Relaxed structures from a DFT study of an adatom of Re on free-standing monolayer 2H-MoS2

They can include metastable forms and reference structures, such as a clean host or a free molecule. Learned potentials proposed many of the starting structures, and made any amorphous part.

A slab (Mo36ReS72, charge +1, net moment 4 μB), relaxed in r2SCAN+rVV10:
109
Lattice="19.0338 0 0 -9.5169 16.4837 0 0 0 19" pbc="T T F"
S 3.175 1.839 7.319
S 6.344 1.838 7.301
S 9.517 1.837 7.291
S 12.69 1.838 7.3
S 15.859 1.839 7.317
S -1.583 4.572 7.326
S 1.584 4.571 7.327
S 4.758 4.581 7.31
S 7.931 4.585 7.299
S 11.103 4.585 7.298
S 14.276 4.581 7.309
S -3.172 7.323 7.309
S 0.001 7.316 7.315
S 3.173 7.323 7.31
S 6.348 7.33 7.308
S 9.517 7.332 7.308
S 12.686 7.33 7.307
S -4.763 10.072 7.31
S -1.587 10.068 7.304
S 1.588 10.068 7.304
S 4.764 10.072 7.311
S 7.938 10.079 7.326
S 11.097 10.079 7.325
S -6.357 12.821 7.333
S -3.178 12.819 7.305
S 0.001 12.816 7.296
S 3.18 12.819 7.305
S 6.358 12.821 7.333
S -4.757 15.568 7.31
S -1.584 15.567 7.291
S 1.585 15.567 7.291
S 4.758 15.568 7.31
S 0.001 1.813 7.369
S 9.517 12.826 7.355
S -7.934 15.564 7.369
S 7.936 15.564 7.369
Mo 9.517 0.002 8.846
Mo 3.198 0.022 8.88
Mo 6.358 0.003 8.854
Mo 12.677 0.003 8.854
Mo 15.837 0.023 8.879
Mo 1.609 2.745 8.896
Mo 17.425 2.745 8.895
Mo 4.767 2.752 8.872
Mo 7.935 2.752 8.852
Mo 11.1 2.752 8.852
Mo 14.267 2.753 8.871
Mo 0 5.491 8.881
Mo 3.177 5.497 8.871
Mo 6.349 5.497 8.862
Mo 9.517 5.496 8.858
Mo 12.686 5.497 8.861
Mo 15.858 5.497 8.87
Mo -4.759 8.24 8.865
Mo -1.586 8.24 8.865
Mo 1.587 8.24 8.865
Mo 4.759 8.24 8.866
Mo 7.932 8.24 8.871
Mo 11.103 8.24 8.87
Mo -6.341 10.981 8.879
Mo -3.171 10.987 8.862
Mo 0 10.988 8.856
Mo 3.172 10.987 8.862
Mo 6.342 10.982 8.88
Mo 9.517 10.985 8.898
Mo -4.755 13.735 8.872
Mo -1.584 13.737 8.852
Mo 1.585 13.737 8.852
Mo 4.756 13.735 8.873
Mo 7.925 13.721 8.919
Mo 11.11 13.721 8.919
Mo 9.518 16.47 8.902
S 3.198 1.842 10.443
S 6.363 1.833 10.414
S 9.517 1.832 10.406
S 12.672 1.833 10.414
S 15.836 1.843 10.442
S -1.599 4.593 10.436
S 1.599 4.593 10.437
S 4.77 4.586 10.424
S 7.935 4.578 10.414
S 11.1 4.578 10.413
S 14.265 4.587 10.423
S -3.173 7.33 10.423
S 0 7.331 10.426
S 3.174 7.33 10.424
S 6.345 7.323 10.422
S 9.517 7.319 10.423
S 12.69 7.323 10.422
S -4.747 10.065 10.424
S -1.583 10.075 10.417
S 1.583 10.075 10.418
S 4.748 10.065 10.425
S 7.924 10.059 10.439
S 11.111 10.059 10.438
S -6.314 12.795 10.444
S -3.16 12.819 10.417
S 0 12.822 10.409
S 3.161 12.82 10.418
S 6.315 12.796 10.445
S -4.72 15.572 10.42
S -1.575 15.568 10.407
S 1.576 15.568 10.407
S 4.722 15.573 10.42
S -0.002 1.875 10.518
S 9.517 12.805 10.464
S -7.803 15.542 10.533
S 7.807 15.546 10.53
Re 9.518 16.445 11.709

A slab (Mo36ReS72, charge +1, net moment 6 μB), relaxed in r2SCAN+rVV10:
109
Lattice="19.0338 0 0 -9.5169 16.4837 0 0 0 19" pbc="T T F"
S 7.931 4.578 7.049
S 11.104 4.578 7.05
S 6.346 7.325 7.05
S 9.517 7.325 7.049
S 1.588 10.072 7.05
S 0 1.821 7.116
S 3.172 1.83 7.081
S 6.343 1.832 7.059
S 9.518 1.832 7.051
S 12.693 1.833 7.06
S 15.864 1.831 7.082
S -1.589 4.567 7.073
S 1.589 4.567 7.072
S 4.759 4.576 7.059
S 14.275 4.576 7.06
S -3.174 7.322 7.054
S 0 7.317 7.057
S 3.174 7.322 7.053
S 12.688 7.325 7.051
S -4.762 10.074 7.054
S -1.588 10.072 7.05
S 4.762 10.074 7.053
S 7.934 10.074 7.059
S 11.1 10.074 7.06
S -6.355 12.823 7.073
S -3.18 12.825 7.058
S 0.001 12.823 7.05
S 3.181 12.826 7.057
S 6.356 12.824 7.073
S 9.518 12.821 7.082
S -7.939 15.572 7.116
S -4.767 15.575 7.073
S -1.588 15.571 7.054
S 1.59 15.571 7.054
S 4.768 15.576 7.074
S 7.939 15.572 7.117
Mo 3.186 0.011 8.648
Mo 6.35 0.003 8.618
Mo 9.518 0.002 8.608
Mo 12.685 0.003 8.619
Mo 15.849 0.011 8.648
Mo 7.934 2.749 8.609
Mo 11.101 2.749 8.609
Mo 1.604 2.753 8.647
Mo 4.767 2.752 8.625
Mo 14.268 2.752 8.626
Mo 17.432 2.754 8.648
Mo 0.001 5.492 8.623
Mo 3.178 5.497 8.617
Mo 6.348 5.495 8.608
Mo 9.517 5.494 8.605
Mo 12.686 5.496 8.609
Mo 15.857 5.498 8.618
Mo -1.587 8.241 8.608
Mo 1.587 8.241 8.608
Mo 4.761 8.24 8.607
Mo 7.932 8.238 8.609
Mo 11.102 8.238 8.609
Mo 14.274 8.241 8.608
Mo -3.174 10.989 8.609
Mo 0 10.989 8.605
Mo 3.174 10.989 8.608
Mo 6.345 10.983 8.618
Mo 9.517 10.979 8.626
Mo 12.689 10.983 8.619
Mo -4.76 13.737 8.624
Mo -1.586 13.737 8.609
Mo 1.587 13.738 8.609
Mo 4.761 13.738 8.624
Mo 7.934 13.719 8.648
Mo 11.101 13.718 8.648
Mo 0 -0.001 8.676
S 3.2 1.847 10.2
S 6.359 1.836 10.174
S 9.518 1.833 10.165
S 12.676 1.836 10.175
S 15.836 1.847 10.201
S 0.001 1.882 10.227
S -1.596 4.601 10.186
S 1.597 4.601 10.185
S 4.77 4.589 10.173
S 7.935 4.58 10.164
S 11.099 4.581 10.164
S 14.264 4.59 10.174
S -3.175 7.333 10.167
S 0 7.332 10.168
S 3.176 7.332 10.167
S 6.346 7.324 10.164
S 9.517 7.32 10.164
S 12.687 7.325 10.165
S -4.754 10.067 10.168
S -1.585 10.074 10.163
S 1.585 10.073 10.162
S 4.754 10.067 10.167
S 7.927 10.057 10.174
S 11.106 10.058 10.174
S -6.33 12.8 10.186
S -3.166 12.817 10.169
S 0.001 12.819 10.163
S 3.167 12.817 10.169
S 6.331 12.8 10.186
S 9.518 12.789 10.2
S -7.886 15.542 10.227
S 7.886 15.541 10.229
S -4.734 15.566 10.186
S -1.578 15.567 10.168
S 1.58 15.567 10.168
S 4.735 15.566 10.186
Re 0.001 0.001 11.951

A slab (Mo36ReS72, charge +2, net moment 1 μB), relaxed in HSE06:
109
Lattice="18.902 0 0 -9.451 16.3696 0 0 0 19" pbc="T T F"
S 0 1.984 7.646
S 9.451 1.857 7.738
S 0 12.694 7.745
S -1.555 15.449 7.717
S 1.555 15.449 7.717
S 3.193 1.805 7.799
S 15.71 1.805 7.798
S 6.318 1.855 7.752
S 12.584 1.855 7.752
S -1.596 4.53 7.819
S 1.596 4.53 7.82
S 4.742 4.574 7.805
S 7.885 4.603 7.791
S 11.017 4.603 7.791
S 14.16 4.574 7.804
S 0 7.236 7.813
S -3.163 7.263 7.82
S 3.164 7.263 7.82
S 6.329 7.318 7.843
S 12.573 7.318 7.843
S -4.748 9.995 7.837
S -1.58 9.965 7.791
S 1.58 9.965 7.791
S 4.748 9.995 7.837
S -3.143 12.699 7.774
S 3.143 12.699 7.775
S -7.706 15.365 7.794
S -4.678 15.449 7.79
S 4.678 15.449 7.79
S 7.706 15.365 7.794
S 9.451 7.339 7.858
S 7.935 10.07 7.918
S 10.967 10.07 7.918
S -6.297 12.721 7.877
S 6.297 12.721 7.877
S 9.451 12.837 8.061
Mo 0 0.013 8.922
Mo 6.367 0.014 9.284
Mo 9.451 0.009 9.267
Mo 12.535 0.014 9.284
Mo 1.612 2.674 9.337
Mo 4.756 2.74 9.334
Mo 14.146 2.74 9.334
Mo 17.291 2.674 9.337
Mo 7.89 2.755 9.306
Mo 11.013 2.755 9.306
Mo -3.133 10.898 9.349
Mo 0 10.891 9.323
Mo 3.133 10.897 9.349
Mo -1.555 13.632 9.291
Mo 1.555 13.632 9.291
Mo 3.252 -0.001 9.387
Mo 15.65 -0.001 9.386
Mo 0 5.415 9.363
Mo 3.161 5.444 9.367
Mo 15.742 5.445 9.367
Mo 6.315 5.476 9.362
Mo 9.451 5.487 9.364
Mo 12.587 5.476 9.362
Mo -1.574 8.159 9.357
Mo 1.574 8.159 9.357
Mo 4.725 8.178 9.383
Mo 7.883 8.218 9.429
Mo 11.019 8.218 9.428
Mo 14.177 8.178 9.383
Mo -6.289 10.913 9.423
Mo 6.289 10.913 9.423
Mo -4.662 13.626 9.361
Mo 4.662 13.626 9.361
Mo 9.451 10.982 9.519
Mo -7.714 13.679 9.544
Mo 7.715 13.679 9.543
S 0 1.543 10.787
S 9.451 1.819 10.839
S 0 12.727 10.85
S -1.529 15.463 10.83
S 1.529 15.463 10.83
S 3.206 1.832 10.897
S 6.348 1.825 10.856
S 12.555 1.825 10.856
S 15.696 1.832 10.897
S -1.581 4.491 10.895
S 1.581 4.491 10.895
S 4.748 4.543 10.904
S 7.885 4.543 10.894
S 11.017 4.543 10.894
S 14.154 4.543 10.904
S 0 7.242 10.907
S -3.14 7.257 10.92
S 3.14 7.257 10.92
S 6.294 7.271 10.94
S 12.609 7.271 10.94
S -4.681 9.987 10.932
S -1.556 9.988 10.892
S 1.556 9.988 10.892
S 4.681 9.987 10.933
S -3.075 12.724 10.885
S 3.076 12.724 10.885
S -4.546 15.478 10.873
S 4.546 15.478 10.873
S 9.451 7.271 10.959
S 7.858 10.022 11.006
S 11.045 10.022 11.006
S -6.147 12.675 10.988
S 6.147 12.675 10.988
Re 9.451 15.464 11.022
S 9.452 12.98 11.163
S -7.228 15.313 11.354
S 7.229 15.314 11.353

A slab (Mo36ReS72, charge +1), relaxed in HSE06:
109
Lattice="18.902 0 0 -9.451 16.3696 0 0 0 19" pbc="T T F"
S 0 2.015 7.648
S 3.205 1.805 7.827
S 15.698 1.805 7.827
S 6.324 1.855 7.793
S 9.451 1.859 7.781
S 12.579 1.855 7.792
S -1.6 4.537 7.847
S 1.6 4.537 7.847
S 4.747 4.581 7.841
S 7.888 4.608 7.836
S 11.014 4.608 7.836
S 14.156 4.581 7.841
S 0 7.237 7.849
S -1.578 9.962 7.834
S 1.578 9.962 7.834
S -3.135 12.693 7.819
S 0 12.688 7.788
S 3.135 12.693 7.819
S -7.681 15.354 7.845
S -4.663 15.439 7.832
S -1.551 15.446 7.761
S 1.551 15.446 7.76
S 4.664 15.44 7.832
S 7.682 15.354 7.844
S -3.164 7.265 7.859
S 3.164 7.265 7.859
S 6.333 7.326 7.89
S 9.451 7.35 7.909
S 12.57 7.326 7.89
S -4.744 9.993 7.885
S 4.744 9.993 7.885
S -6.286 12.715 7.932
S 6.286 12.715 7.932
S 7.937 10.087 7.977
S 10.966 10.087 7.977
S 9.452 12.88 8.15
Mo 0 0.025 8.906
Mo 6.374 0.012 9.325
Mo 9.451 0.009 9.309
Mo 12.528 0.012 9.325
Mo 7.891 2.758 9.348
Mo 11.012 2.758 9.348
Mo -1.549 13.628 9.335
Mo 1.549 13.628 9.335
Mo 3.279 0.009 9.423
Mo 15.623 0.009 9.423
Mo 1.613 2.675 9.352
Mo 4.759 2.746 9.368
Mo 14.143 2.746 9.367
Mo 17.29 2.675 9.353
Mo 0 5.414 9.391
Mo 3.161 5.445 9.401
Mo 15.741 5.445 9.4
Mo 6.316 5.481 9.404
Mo 9.451 5.493 9.41
Mo 12.587 5.481 9.404
Mo -4.72 8.176 9.428
Mo -1.571 8.155 9.397
Mo 1.572 8.155 9.397
Mo 4.721 8.176 9.428
Mo -3.125 10.892 9.395
Mo 0 10.886 9.366
Mo 3.125 10.892 9.395
Mo -4.643 13.615 9.411
Mo 4.644 13.615 9.411
Mo 7.883 8.226 9.479
Mo 11.019 8.226 9.479
Mo -6.275 10.908 9.477
Mo 6.275 10.908 9.477
Mo 9.451 11.002 9.578
Mo -7.663 13.674 9.627
Mo 7.663 13.674 9.626
S 0.001 1.514 10.778
S 3.206 1.838 10.926
S 6.345 1.827 10.893
S 9.451 1.82 10.88
S 12.557 1.827 10.893
S 15.697 1.838 10.926
S -1.578 4.481 10.921
S 1.579 4.481 10.921
S 4.746 4.545 10.94
S 7.885 4.546 10.936
S 11.018 4.546 10.936
S 14.156 4.545 10.94
S 0 7.232 10.944
S -1.552 9.98 10.936
S 1.552 9.98 10.936
S -3.06 12.717 10.933
S 0 12.722 10.894
S 3.06 12.718 10.932
S -4.536 15.479 10.916
S -1.526 15.462 10.872
S 1.527 15.462 10.872
S 4.537 15.479 10.916
S -3.135 7.25 10.96
S 3.136 7.25 10.96
S 6.292 7.274 10.985
S 9.451 7.277 11.007
S 12.611 7.273 10.985
S -4.668 9.978 10.981
S 4.669 9.978 10.981
Re 9.452 15.437 10.97
S 7.854 10.03 11.059
S 11.048 10.03 11.059
S -6.104 12.656 11.054
S 6.105 12.656 11.054
S 9.449 12.983 11.206
S -7.224 15.306 11.352
S 7.224 15.306 11.351

A slab (Mo36ReS72, charge +1, net moment 2 μB), relaxed in HSE06:
109
Lattice="18.902 0 0 -9.451 16.3696 0 0 0 19" pbc="T T F"
S 0 2.001 7.633
S 6.315 1.852 7.749
S 9.451 1.854 7.736
S 12.587 1.852 7.749
S 0 12.694 7.744
S -1.557 15.447 7.717
S 1.558 15.447 7.718
S 3.189 1.799 7.794
S 15.714 1.799 7.794
S -1.596 4.537 7.81
S 1.597 4.537 7.81
S 4.74 4.573 7.799
S 7.884 4.599 7.786
S 11.018 4.599 7.786
S 14.163 4.573 7.799
S 0 7.24 7.808
S -3.161 7.265 7.814
S 3.161 7.265 7.814
S 6.326 7.316 7.835
S 9.451 7.336 7.847
S 12.577 7.316 7.835
S -4.74 9.994 7.829
S -1.578 9.967 7.788
S 1.579 9.967 7.788
S 4.741 9.994 7.829
S -3.142 12.699 7.771
S 3.142 12.699 7.772
S -7.724 15.375 7.778
S -4.686 15.448 7.789
S 4.686 15.448 7.789
S 7.724 15.375 7.778
S 7.924 10.068 7.903
S 10.979 10.068 7.903
S -6.291 12.717 7.861
S 6.291 12.717 7.861
S 9.451 12.832 8.019
Mo 0 0.033 8.921
Mo 6.363 0.011 9.281
Mo 9.451 0.007 9.265
Mo 12.54 0.011 9.281
Mo 1.61 2.683 9.324
Mo 4.753 2.739 9.328
Mo 14.15 2.739 9.329
Mo 17.292 2.683 9.324
Mo 7.888 2.753 9.302
Mo 11.014 2.753 9.302
Mo -3.131 10.897 9.344
Mo 0 10.891 9.321
Mo 3.132 10.896 9.344
Mo -1.555 13.631 9.29
Mo 1.556 13.631 9.29
Mo 0 5.42 9.355
Mo 3.16 5.448 9.359
Mo 15.742 5.448 9.359
Mo 6.313 5.476 9.355
Mo 9.451 5.485 9.356
Mo 12.589 5.476 9.355
Mo -4.722 8.179 9.376
Mo -1.572 8.16 9.353
Mo 1.573 8.16 9.353
Mo 4.722 8.179 9.376
Mo 7.882 8.218 9.414
Mo 11.02 8.218 9.414
Mo -6.28 10.911 9.411
Mo 6.28 10.91 9.411
Mo -4.664 13.624 9.354
Mo 4.664 13.624 9.355
Mo -6.207 16.364 9.385
Mo 6.207 16.364 9.386
Mo 9.451 10.984 9.495
Mo -7.728 13.668 9.505
Mo 7.728 13.668 9.505
S 0 1.572 10.785
S 9.451 1.818 10.834
S 0 12.727 10.848
S -1.533 15.462 10.827
S 1.533 15.462 10.827
S 3.199 1.831 10.888
S 6.343 1.823 10.851
S 12.56 1.823 10.851
S 15.704 1.831 10.889
S -1.581 4.494 10.887
S 1.581 4.494 10.887
S 4.746 4.543 10.896
S 7.885 4.544 10.886
S 11.018 4.544 10.886
S 14.156 4.544 10.896
S 0 7.243 10.902
S -3.14 7.258 10.913
S 3.141 7.258 10.913
S 6.295 7.274 10.929
S 9.451 7.275 10.945
S 12.607 7.274 10.929
S -4.681 9.988 10.926
S -1.556 9.988 10.888
S 1.557 9.988 10.888
S 4.681 9.988 10.926
S -3.08 12.723 10.88
S 3.081 12.723 10.881
S -4.556 15.473 10.867
S 4.556 15.473 10.867
S 7.857 10.024 10.988
S 11.045 10.024 10.988
S -6.161 12.682 10.975
S 6.162 12.682 10.975
Re 9.451 15.517 11.035
S 9.451 12.929 11.09
S -7.244 15.308 11.366
S 7.245 15.308 11.367

A slab (Mo36ReS72, charge +1, net moment 4 μB), relaxed in HSE06:
109
Lattice="18.902 0 0 -9.451 16.3696 0 0 0 19" pbc="T T F"
S 0.001 1.8 7.342
S 3.151 1.823 7.295
S 6.298 1.824 7.275
S 9.451 1.823 7.265
S 12.603 1.823 7.274
S 15.75 1.824 7.291
S -1.573 4.541 7.296
S 1.574 4.54 7.298
S 4.725 4.547 7.282
S 14.177 4.547 7.28
S 7.876 4.551 7.271
S 11.026 4.551 7.27
S -3.15 7.273 7.278
S 0.001 7.266 7.284
S 3.151 7.272 7.279
S 6.303 7.277 7.278
S 9.451 7.279 7.277
S 12.599 7.277 7.276
S -4.729 10.002 7.279
S -1.576 10 7.274
S 1.577 10 7.274
S 4.73 10.003 7.281
S 7.881 10.008 7.293
S 11.02 10.007 7.292
S -6.312 12.731 7.301
S -3.157 12.731 7.276
S 0 12.729 7.268
S 3.157 12.731 7.277
S 6.312 12.732 7.302
S 9.451 12.736 7.32
S -7.882 15.458 7.341
S -4.727 15.462 7.285
S -1.574 15.46 7.265
S 1.575 15.459 7.265
S 4.727 15.461 7.285
S 7.884 15.458 7.341
Mo 3.172 0.018 8.85
Mo 6.312 0.002 8.821
Mo 9.451 0.001 8.812
Mo 12.591 0.002 8.82
Mo 15.731 0.02 8.848
Mo 4.732 2.732 8.837
Mo 7.879 2.731 8.818
Mo 11.023 2.731 8.817
Mo 14.169 2.732 8.835
Mo 0 5.454 8.843
Mo 3.154 5.46 8.834
Mo 6.304 5.458 8.825
Mo 9.451 5.457 8.821
Mo 12.598 5.458 8.823
Mo 15.748 5.46 8.832
Mo -4.726 8.183 8.825
Mo -1.576 8.184 8.826
Mo 1.576 8.184 8.827
Mo 4.726 8.183 8.827
Mo 7.876 8.182 8.831
Mo 11.026 8.182 8.83
Mo -6.297 10.905 8.838
Mo -3.149 10.911 8.823
Mo 0 10.912 8.819
Mo 3.15 10.911 8.824
Mo 6.298 10.906 8.84
Mo -4.723 13.64 8.835
Mo -1.574 13.641 8.816
Mo 1.574 13.641 8.817
Mo 4.724 13.64 8.836
Mo 1.596 2.729 8.862
Mo 17.304 2.728 8.858
Mo 9.451 10.907 8.855
Mo 7.87 13.624 8.877
Mo 11.032 13.623 8.876
Mo 9.452 16.359 8.877
S 3.174 1.83 10.4
S 6.317 1.82 10.372
S 9.451 1.819 10.363
S 12.585 1.82 10.371
S 15.728 1.83 10.398
S 7.88 4.546 10.369
S 11.023 4.546 10.369
S -1.589 4.565 10.39
S 1.587 4.566 10.393
S 4.736 4.555 10.38
S 14.166 4.555 10.378
S -3.152 7.28 10.376
S 0 7.282 10.379
S 3.152 7.28 10.378
S 6.301 7.272 10.376
S 9.451 7.268 10.376
S 12.602 7.272 10.374
S -4.716 9.995 10.377
S -1.573 10.005 10.371
S 1.572 10.005 10.371
S 4.716 9.996 10.378
S 7.869 9.988 10.39
S 11.033 9.988 10.389
S -6.273 12.706 10.397
S -3.139 12.729 10.372
S 0 12.732 10.365
S 3.14 12.73 10.373
S 6.274 12.708 10.398
S 9.451 12.711 10.415
S -4.69 15.461 10.379
S -1.565 15.459 10.365
S 1.566 15.46 10.365
S 4.692 15.463 10.379
S -0.004 1.872 10.456
S -7.771 15.431 10.466
S 7.775 15.437 10.464
Re -0.002 0.002 11.735

A slab (Mo36ReS72, charge +1, net moment 2 μB), relaxed in HSE06:
109
Lattice="18.902 0 0 -9.451 16.3696 0 0 0 19" pbc="T T F"
S 0 1.828 7.306
S 3.158 1.831 7.292
S 6.303 1.825 7.292
S 9.451 1.824 7.288
S 12.598 1.825 7.292
S 15.743 1.832 7.291
S -1.577 4.545 7.313
S 1.577 4.545 7.314
S 4.727 4.553 7.3
S 7.877 4.555 7.292
S 11.024 4.555 7.292
S 14.174 4.553 7.299
S -3.151 7.276 7.303
S 0 7.266 7.31
S 3.151 7.276 7.303
S 6.303 7.282 7.3
S 9.451 7.284 7.299
S 12.599 7.282 7.3
S -4.726 10.003 7.302
S -1.575 9.999 7.301
S 1.575 9.999 7.302
S 4.726 10.003 7.303
S 7.88 10.011 7.31
S 11.022 10.011 7.31
S -6.3 12.73 7.31
S -3.152 12.729 7.299
S 0 12.727 7.295
S 3.152 12.73 7.3
S 6.301 12.73 7.311
S 9.451 12.735 7.317
S -7.857 15.45 7.299
S 7.857 15.45 7.3
S -4.714 15.457 7.295
S -1.572 15.459 7.289
S 1.571 15.459 7.289
S 4.714 15.457 7.295
Mo 3.172 0.02 8.844
Mo 6.311 0.003 8.839
Mo 9.451 0.003 8.836
Mo 12.591 0.003 8.839
Mo 15.73 0.021 8.844
Mo 4.733 2.734 8.849
Mo 7.879 2.734 8.838
Mo 11.022 2.734 8.838
Mo 14.168 2.734 8.849
Mo 6.305 5.461 8.846
Mo 9.451 5.462 8.843
Mo 12.597 5.461 8.845
Mo -3.149 10.912 8.849
Mo 0 10.911 8.847
Mo 3.149 10.912 8.849
Mo -1.573 13.642 8.842
Mo 1.573 13.642 8.842
Mo 9.451 16.353 8.79
Mo 1.604 2.716 8.861
Mo 17.297 2.716 8.86
Mo 0 5.449 8.863
Mo 3.155 5.46 8.853
Mo 15.746 5.46 8.852
Mo -4.726 8.185 8.85
Mo -1.576 8.182 8.853
Mo 1.576 8.182 8.853
Mo 4.726 8.185 8.851
Mo 7.877 8.188 8.852
Mo 11.025 8.188 8.851
Mo -6.298 10.91 8.855
Mo 6.298 10.91 8.856
Mo 9.451 10.917 8.867
Mo -7.874 13.636 8.871
Mo -4.721 13.642 8.851
Mo 4.721 13.642 8.852
Mo 7.875 13.636 8.872
S -0.001 1.781 10.397
S 3.175 1.82 10.405
S 6.314 1.822 10.389
S 9.451 1.822 10.385
S 12.587 1.822 10.389
S 15.726 1.821 10.405
S -1.589 4.548 10.402
S 1.588 4.548 10.402
S 7.88 4.549 10.391
S 11.022 4.549 10.39
S 4.736 4.553 10.397
S 14.165 4.553 10.397
S -3.154 7.278 10.401
S 0 7.274 10.404
S 3.153 7.278 10.401
S 6.303 7.276 10.398
S 9.451 7.274 10.397
S 12.599 7.276 10.397
S -4.72 10.001 10.4
S -1.574 10.004 10.398
S 1.573 10.004 10.398
S 4.72 10.001 10.401
S 7.872 10 10.406
S 11.03 10 10.406
S -6.285 12.721 10.405
S -3.143 12.733 10.395
S 0 12.733 10.392
S 3.143 12.733 10.396
S 6.286 12.721 10.405
S 9.451 12.735 10.417
S -7.821 15.466 10.43
S -4.703 15.467 10.391
S -1.568 15.463 10.388
S 1.568 15.463 10.388
S 4.703 15.468 10.391
S 7.821 15.468 10.43
Re 9.451 16.325 11.712

A slab (Mo36ReS72, net moment 3 μB), relaxed in HSE06:
109
Lattice="18.902 0 0 -9.451 16.3696 0 0 0 19" pbc="T T F"
S 6.281 1.82 7.409
S 9.441 1.817 7.381
S 12.6 1.815 7.381
S 15.75 1.819 7.403
S -1.569 4.543 7.386
S 1.578 4.519 7.425
S 4.716 4.53 7.41
S 7.863 4.54 7.383
S 11.016 4.541 7.367
S 14.172 4.54 7.367
S -3.146 7.278 7.352
S 0.009 7.267 7.377
S 3.151 7.267 7.386
S 6.294 7.267 7.382
S 9.441 7.269 7.367
S 12.596 7.272 7.353
S -4.721 10.005 7.351
S -1.567 10.007 7.36
S 1.583 10.005 7.374
S 4.728 10.005 7.381
S 7.871 10.003 7.381
S 11.018 10.002 7.366
S -6.301 12.738 7.382
S -3.153 12.743 7.375
S 0.006 12.737 7.373
S 3.164 12.74 7.387
S 6.314 12.743 7.402
S 9.448 12.729 7.399
S -4.747 15.477 7.421
S -1.581 15.465 7.385
S 1.579 15.462 7.381
S 4.742 15.466 7.403
S 0.008 1.794 7.489
S 3.132 1.81 7.466
S -7.891 15.478 7.482
S 7.903 15.476 7.459
Mo 9.452 -0.001 8.929
Mo 12.597 0.001 8.934
Mo 7.874 2.727 8.938
Mo 11.02 2.729 8.923
Mo 14.165 2.735 8.935
Mo -3.16 5.471 8.91
Mo -0.003 5.464 8.944
Mo 6.299 5.455 8.939
Mo 9.447 5.454 8.919
Mo 12.595 5.458 8.907
Mo -4.726 8.185 8.897
Mo -1.575 8.189 8.908
Mo 1.576 8.189 8.926
Mo 4.725 8.186 8.93
Mo 7.873 8.179 8.923
Mo 11.024 8.178 8.907
Mo -6.293 10.897 8.908
Mo -3.147 10.911 8.907
Mo 0.003 10.915 8.916
Mo 3.153 10.915 8.928
Mo 6.299 10.909 8.934
Mo 9.451 10.899 8.933
Mo -4.721 13.635 8.941
Mo -1.571 13.64 8.924
Mo 1.578 13.642 8.927
Mo 4.732 13.645 8.947
Mo 3.166 0.002 9.014
Mo 15.741 0.032 8.966
Mo 1.584 2.74 9.019
Mo 4.726 2.728 8.981
Mo 17.286 2.75 8.961
Mo 3.152 5.464 8.952
Mo 7.899 13.616 8.964
Mo 11.022 13.595 8.955
Mo -9.446 16.367 9.014
Mo -3.143 16.367 8.95
S 12.603 7.276 10.45
S 6.32 1.815 10.504
S 9.455 1.818 10.477
S 12.587 1.825 10.477
S 15.719 1.842 10.51
S -1.61 4.594 10.481
S 1.58 4.598 10.516
S 4.733 4.565 10.505
S 7.882 4.55 10.479
S 11.026 4.552 10.463
S 14.164 4.566 10.463
S -3.158 7.289 10.452
S -0.008 7.294 10.473
S 3.15 7.294 10.484
S 6.302 7.279 10.478
S 9.455 7.272 10.463
S -4.718 9.991 10.451
S -1.576 10.004 10.457
S 1.572 10.008 10.471
S 4.722 10.003 10.479
S 7.874 9.989 10.477
S 11.037 9.984 10.461
S -6.279 12.68 10.477
S -3.139 12.716 10.47
S 0.002 12.727 10.47
S 3.148 12.73 10.48
S 6.299 12.716 10.494
S 9.456 12.692 10.508
S -4.68 15.438 10.513
S -1.56 15.45 10.482
S 1.572 15.458 10.478
S 4.709 15.466 10.495
S 3.167 1.827 10.556
S 7.828 15.433 10.611
S -0.07 2.084 10.727
S -7.693 15.276 10.709
Re 0.113 0.072 11.649
